DFT results

IrSbS (Pca2_1) by r²SCAN → elastic stiffness C11 317 GPa, elastic stiffness C12 70.2 GPa, elastic stiffness C13 69.5 GPa, elastic stiffness C22 329 GPa, elastic stiffness C23 70.1 GPa, elastic stiffness C33 313 GPa
Ni5SnP (P4/mmm) by r²SCAN → shortest Ni–P bond length 2.23 Å, shortest Ni–Sn bond length 2.59 Å
C16H18O3 (P2_1) by r²SCAN+rVV10 → mean Bader effective charge Q_B of C 0.14 e, mean Bader effective charge Q_B of H 0.07 e, mean Bader effective charge Q_B of O -1.18 e
CaNiSnO(PO4)2 (Pnma) by r²SCAN+U shifted to the HSE06 gap → index of refraction for a-polarized light (589 nm) 1.72, refractive index n_b at 589 nm 1.72, refractive index along the c axis at 589 nm 1.70
Li5ScCl8 (Cmmm) by r²SCAN → Sc 3d electron count per atom (filled states) 1.5, Cl 3p electron count per atom (filled states) 5.6, chlorine 3p band centre (filled states only, valence band top at zero) -1.30 eV
Ba2PdInO6 (Fm-3m) by r²SCAN → Ba 5d partial density of states at the Fermi level per eV per Ba atom 0.090, Pd 4d partial density of states at the Fermi level per eV per Pd atom 1.45, In 5s partial density of states at the Fermi level per eV per In atom 0.001, In 5p partial density of states at the Fermi level per eV per In atom 0.028, O 2p partial density of states at the Fermi level per eV per O atom 0.70
SrCaRh2N2 (P-4m2) by r²SCAN → CIELAB lightness 72, CIELAB a* 8, CIELAB b* -2, CIELAB chroma C* 8
TiTaNiPt (P4mm) by r²SCAN → enthalpy of formation -0.55 eV per atom
Cu9O2(PO4)4(OH)2 (P-1) by r²SCAN → calculated E_g (direct) 1.20 eV
K2LiPuBr6 (P21/c) by r²SCAN+rVV10 → magnetic moment at the Pu site 4.80 μ_B
Ni6Zn5Ge (Cmmm) by r²SCAN → unscreened free-electron (Drude) plasma energy 5.80 eV, minimum unscreened plasma energy over polarizations 4.60 eV, lowest-energy plasmon 14.05 eV, −ε′/ε″ (633 nm) 0.43, solar absorptance α_s (opaque) 38 %, daylight transmittance of a 10 nm film 38 %
YTiCo2 (P4/mmm) by r²SCAN → elastic stiffness C11 196 GPa, elastic stiffness C12 38.4 GPa, elastic stiffness C13 69.1 GPa, elastic stiffness C33 226 GPa, elastic stiffness C44 51.4 GPa, elastic stiffness C66 60.1 GPa
K2AgCaCl5 (Cmc21) by r²SCAN+rVV10 → mean atomic volume 26.3 Å3/atom
Zr3CBi (Cmmm) by r²SCAN → zz component of the C electric-field-gradient tensor in its principal axis system 0.23 ×10²¹ V/m², carbon electric field gradient (EFG) asymmetry parameter 0.08
Hf2ZrC3 (Pnma) by r²SCAN → density of states at the Fermi energy 0.12 per eV per atom
BaP2TeO8 (C2/m) by r²SCAN → calculated band gap 3.42 eV